Computed values

Within r2SCAN+rVV10 on rev-vdW-DF2 geometries, an ordered monolayer of the phosphonic acid C11H25O3P (R-PO(OH)2 → RPO3H* + ½ H2, R = undecyl) on bare Ni(111) (4.81 molecules per nm², 1 per cell) (remark: not checked against measurements; uncertain by about 0.2 μB) is found to have an adsorption-induced change in the spin magnetic moment of the ferromagnetic slab of 0.1 μB per molecule.

Within optB88-vdW on rev-vdW-DF2 geometries, an ordered monolayer of the alkyne C12H5F17 (R-C≡CH → RCC* + ½ H2, R = 1H,1H,2H,2H-perfluorodecyl) on bare Co(0001) (3.81 molecules per nm², 2 per cell) (remark: not checked against measurements; uncertain by about 0.2 μB) is found to have an adsorption-induced change in the spin magnetic moment of the ferromagnetic slab of -1.8 μB per molecule.